First-principles data

With r2SCAN+rVV10, we obtain for the etch step (*Si)2(*SiH)CH + H2O2(g) → (*Si)(*SiH)CH(OH) + *Si(OH) (H2O2 breaking the C-Si back bond; C in place of the reacting Si atom) on H/Si(100)-(2×1) with H-Si-Si-H dimers (1.18 nm² slab model) a final-state length of the newly formed C–O bond of 1.45 Å and a final-state length of the newly formed Si–O bond of 1.65 Å.

Calculations on the As interstitial in O3 W1 (P2_1/c) with r2SCAN with HSE06 band edges (remark: a lower state may be missing; a charge may not be stable; an unsure finite-size correction; the host's gap is unsure) yield a (3+/5+) charge transition level above the VBM of 1.37 eV and a (3+/5+) charge transition level below the CBM of 1.73 eV.

With HSE06 hybrid DFT, we obtain for a complex of the Li interstitial and a Hf substitutional on Si in low quartz (SiO2) (0 charge state, S = 1/2, symmetry close to C2) (remark: this charge is never the stable one) a spin population summed over all Hf atoms of 0.61 electrons, a spin population summed over all Li atoms of 0.01 electrons, a spin population summed over all O atoms of 0.36 electrons and a spin population summed over all Si atoms of 0.02 electrons.

Calculations on single Re atom on S-deficient freestanding monolayer 1T-PtS2, with a closest pair of S atoms removed from the top and bottom surfaces (activated state for permeation through the membrane) with r2SCAN+rVV10 yield an energy penalty for distorting the sheet of 2.27 eV.